First-principles data

| Crystal | Symmetry | Theory | Remark | Energy of mixing from LiGaTe2 and LiAlTe2 in the I-42d structure [meV/atom] |
|---|---|---|---|---|
| tetragonal Li2AlGaTe4 | I-4 | MS2 | doubtful: it includes the strain energy of another functional's geometry | 0.529 |